DFT results

When a neutral Ga antisite on the In site (site 2 of 2) in In₂GaAlN₄ (indium gallium aluminum nitride) [P3m1, #156] (32 atoms per supercell, pure elements as reference) is calculated with PBEsol+D3 (remark: doubtful: it includes the strain energy of another functional's geometry), the formation energy E_f is -1.2 eV.
We ran LAK on a neutral Ni-site vacancy in 1T-NiTe₂ [P-3m1, #164] (27-atom simulation cell, Ni-rich chemical potentials) (remark: doubtful: it includes the strain energy of another functional's geometry) and found that its formation energy E_f is 1.2 eV.
We ran optB88-vdW on a neutral Au vacancy in AuIn2 [Fm-3m] (24-atom cell, In-rich) (remark: doubtful: it includes the strain energy of another functional's geometry) and found that its formation energy E_f is 0.1 eV.
When neutral H in an interstitial position in intermetallic ZrGa₃ [C2/m, #12] (32-atom simulation cell, Zr-rich chemical potentials) is calculated with PBE, the formation energy E_f is 0.6 eV.
When a neutral S-site vacancy in ZrSSe [P-6m2, #187] (24 atoms per supercell, pure elements as reference) is calculated with PET-MAD-S 1.6 (machine-learned potential) (remark: doubtful: it includes the strain energy of another functional's geometry), the formation energy E_f is 2.3 eV.
When a neutral Si vacancy (site 2 of 2) in Si [Cmcm, #63] (32-atom supercell at +1% equibiaxial strain parallel to (11-20), pure elements as reservoirs) is calculated with PW91 (remark: doubtful: it includes the strain energy of another functional's geometry), the formation energy E_f is 3.0 eV.
We ran PET-OMat-S (machine-learned potential) on a neutral Be-site vacancy (site 2 of 3) in intermetallic Be₃Cu [C2/m, #12] (24-atom simulation cell, Cu-rich chemical potentials) and found that its formation energy E_f is 0.6 eV.
We ran PBE on a neutral In vacancy (site 6 of 6) in In6AlP2As5 [P1] (28-atom cell, from the pure elements) (remark: doubtful: it includes the strain energy of another functional's geometry) and found that its formation energy E_f is 2.9 eV.
When a neutral S-site vacancy (site 5 of 6) in CdHgS₂ (cadmium mercury sulfide) [P3m1, #156] (36 atoms per supercell, pure elements as reference) is calculated with PBEsol, the formation energy E_f is 2.1 eV.
When a neutral Mo self-interstitial in WMoSSe₃ [Cm, #8] (24 atoms per supercell, pure elements as reference) is calculated with LDA (remark: doubtful: it includes the strain energy of another functional's geometry), the formation energy E_f is 2.7 eV.
We ran r2SCAN on a neutral Sr-site vacancy in SrTiGeO₅ [P2₁/c, #14] (32 atoms per supercell, pure elements as reference) (remark: doubtful: it includes the strain energy of another functional's geometry) and found that its formation energy E_f is 10.4 eV.
We ran PET-MAD-S 1.6 (machine-learned potential) on a neutral Nb-site vacancy in TaNb₂N₃ (tantalum niobium nitride) [P-6m2, #187] (24 atoms per supercell, pure elements as reference) and found that its formation energy E_f is 3.0 eV.
When a neutral Al-site vacancy in intermetallic Tc₂Al [I4/mmm, #139] (27-atom simulation cell, Al-rich chemical potentials) is calculated with AM05 (remark: doubtful: it includes the strain energy of another functional's geometry), the formation energy E_f is 3.7 eV.
We ran LDA on a neutral Rh antisite on the Cd site in intermetallic RhCd₂ [P4/mmm, #123] (-0.8% biaxial (001) strain, 24-atom supercell, Cd-rich conditions) (remark: doubtful: it includes the strain energy of another functional's geometry) and found that its formation energy E_f is 2.3 eV.
When a neutral Ga-on-In antisite (site 1 of 4) in In2GaP3 [P3m1] (36-atom cell, from the pure elements) is calculated with SCAN (remark: doubtful: it includes the strain energy of another functional's geometry), the formation energy E_f is -0.2 eV.
When a neutral Ti-on-Ta antisite in TiTaSi4 [Amm2] (30-atom cell, from the pure elements) is calculated with r2SCAN+D3(BJ) (remark: doubtful: it includes the strain energy of another functional's geometry), the formation energy E_f is -1.0 eV.
When a neutral Cr-site vacancy (site 2 of 3) in Cr₂S₃ (chromium sulfide) [R-3, #148] (30-atom simulation cell, Cr-rich chemical potentials) is calculated with PBEsol, the formation energy E_f is 2.4 eV.
When a neutral O vacancy in MgZnO2 [R-3m] (52-atom cell, from the pure elements) is calculated with r2SCAN, the formation energy E_f is 5.7 eV.
When a neutral Te antisite on the S site in Cd₂STe [R3m, #160] (28 atoms per supercell, pure elements as reference) is calculated with PBE (remark: doubtful: it includes the strain energy of another functional's geometry), the formation energy E_f is 0.6 eV.
When a neutral P antisite on the N site (next to 1 Al) in InAl₂N₂P [P3m1, #156] (24 atoms per supercell, pure elements as reference) is calculated with LAK (remark: doubtful: it includes the strain energy of another functional's geometry), the formation energy E_f is 2.3 eV.
We ran r2SCAN+D3(BJ) on neutral O in an interstitial position in PtSeS [P3m1, #156] (36 atoms per supercell, pure elements as reference) and found that its formation energy E_f is 0.0 eV.
We ran r2SCAN on a neutral Sn self-interstitial in AgGaSn₂O₆ (silver gallium tin oxide) [R3, #146] (40 atoms per supercell, pure elements as reference) (remark: doubtful: it includes the strain energy of another functional's geometry) and found that its formation energy E_f is 3.2 eV.
We ran PBE on a neutral Ni antisite on the Al site (next to 7 Al, 1 Ni and 3 Ru) in intermetallic RuNiAl₆ [P-6m2, #187] (32 atoms per supercell, pure elements as reference) (remark: doubtful: it includes the strain energy of another functional's geometry) and found that its formation energy E_f is -1.1 eV.
We ran PET-MAD-S 1.6 (machine-learned potential) on a neutral Ag-site vacancy in AgTaS₃ (silver tantalum sulfide) [Cmcm, #63] (30 atoms per supercell, pure elements as reference) and found that its formation energy E_f is 0.2 eV.
We ran MACE-MPA-0 (machine-learned potential) on a neutral Sb-on-As antisite in Al3As2Sb [Imm2] (30-atom cell, from the pure elements) and found that its formation energy E_f is 0.8 eV.
We ran PET-OMat-S (machine-learned potential) on a neutral As-site vacancy (next to 1 Al and 3 In) in In₃GaAlAs₅ (indium gallium aluminum arsenide) [Cm, #8] (30 atoms per supercell, pure elements as reference) and found that its formation energy E_f is 2.2 eV.
We ran PBE on a neutral Al antisite on the In site (site 3 of 3) in In₃Ga₂AlP₆ (indium gallium aluminum phosphide) [P3m1, #156] (36 atoms per supercell, pure elements as reference) and found that its formation energy E_f is -0.9 eV.
When a neutral Ru-site vacancy in 6H-perovskite Ba₃CaRu₂O₉ (30 atoms per supercell, pure elements as reference) is calculated with r2SCAN, the formation energy E_f is 8.7 eV.
When a neutral N-site vacancy (next to 2 Sc and 4 Y) in Y₂Sc₂InN₅ (yttrium scandium indium nitride) [C2/m, #12] (30 atoms per supercell, pure elements as reference) is calculated with PET-OMat-S (machine-learned potential), the formation energy E_f is 3.8 eV.
When a neutral Se antisite on the Mo site (next to 3 Se and 3 Te) in Mo₂SeTe₃ [P3m1, #156] (24 atoms per supercell, pure elements as reference) is calculated with LDA (remark: doubtful: it includes the strain energy of another functional's geometry), the formation energy E_f is 3.9 eV.
When a neutral Sb-on-Co antisite in CoSb3 [Im-3] (32-atom cell, Sb-rich) is calculated with SevenNet-0 (machine-learned potential), the formation energy E_f is 1.5 eV.
When neutral Li in an interstitial position in gamma-GaSe (28-atom simulation cell, Ga-rich chemical potentials) is calculated with r2SCAN+D4 (remark: doubtful: it includes the strain energy of another functional's geometry), the formation energy E_f is -0.1 eV.